With r2SCAN+D3(BJ)-ATM, we obtain for a Bi_Ca center in LiCaAlN₂ (P2₁/c) (1 in 8) a net spin magnetic moment per cell of 1 μB and a maximum local spin moment of 0.119 μB.
With SCAN+rVV10, we obtain for a Mo_Nb center in NbOI₃ (C2) (1 in 6) a net spin magnetic moment per cell of 0.998 μB and a maximum local spin moment of 0.814 μB.
With Hartree-Fock, we obtain for a neutral Cd vacancy (site 5 of 5) in Cd5ZnS6 (Pm) (24-atom cell) a net spin magnetic moment per cell of 2 μB and a maximum local spin moment of 0.459 μB.
With PBEsol+SOC, we obtain for a neutral vanadium self-interstitial in CsInVCl₆ (P312) (27-atom cell) (remark: not the ground state) a net spin magnetic moment per cell of 8.074 μB, a maximum local spin moment of 2.298 μB and a largest orbital moment magnitude on any atom of 0.060 μB.
With DFT-PBEsol, we obtain for a P_O center (next to 5 Li and 1 U) in Li₄UO₅ (I4/m) (1 in 20) a net spin magnetic moment per cell of 1 μB and a maximum local spin moment of 0.341 μB.
With DFT-PBEsol, we obtain for a neutral V_Al center in SrAlNbO₅ (C2/c) (32-atom cell) a net spin magnetic moment per cell of 1 μB and a maximum local spin moment of 0.491 μB.
Calculations on an Al_Sn center in ordered Sn₀.₅Ge₀.₅Se (Pmn2₁) (25% Al) with rev-vdW-DF2 yield a net spin magnetic moment per cell of 1 μB and a maximum local spin moment of 0.145 μB.
Calculations on a neutral Vac_V center in KAg₂VO₄ (I4̄2m) (32-atom cell) with DFT-PBEsol yield a net spin magnetic moment per cell of 3 μB and a maximum local spin moment of 0.458 μB.
With HLE16, we obtain for a neutral Tiᵢ center in CaMg₂Ti₂O₇ (Imm2) (24-atom cell) a net spin magnetic moment per cell of 4 μB and a maximum local spin moment of 1.248 μB.
Calculations on Bi substituting for Se (site 4 of 4) in In3GaTe2Se2 (P3m1) (1 in 12) with rVV10 (remark: doubtful) yield a net spin magnetic moment per cell of 0.326 μB and a maximum local spin moment of 0.039 μB.
With r2SCAN+D3(BJ), we obtain for an Ag_Si center in chalcopyrite MgSiAs₂ (1 in 16) a net spin magnetic moment per cell of 3 μB and a maximum local spin moment of 0.265 μB.
Calculations on a neutral V_Mg center (site 4 of 4) in ordered Mg₀.₈₇₅Zn₀.₁₂₅O (P4/mmm) (32-atom cell) with MN15 (remark: doubtful) yield a net spin magnetic moment per cell of 0.250 μB and a maximum local spin moment of 0.065 μB.
Calculations on Re substituting for Nb in wolframite-type ScNbO4 (P2/c) (1 in 4) with DFT (r2SCAN) yield a net spin magnetic moment per cell of 2 μB and a maximum local spin moment of 1.023 μB.
With DFT-PBEsol, we obtain for a neutral Nᵢ center in CrN₂ (P6̄m2) (36-atom cell) (remark: doubtful: the moment doesn't fit the electron count, so bands are partly filled on this k-mesh) a net spin magnetic moment per cell of 0.852 μB and a maximum local spin moment of 0.135 μB.
Calculations on a neutral Sbᵢ center in Ra₂MgSb₂ (Ibam) (30-atom cell) with DFT (r2SCAN) yield a net spin magnetic moment per cell of 1 μB and a maximum local spin moment of 0.333 μB.
With r2SCAN+rVV10, we obtain for a neutral H interstitial in BeSe (P4/nmm) (64-atom cell) a net spin magnetic moment per cell of 1 μB and a maximum local spin moment of 0.648 μB.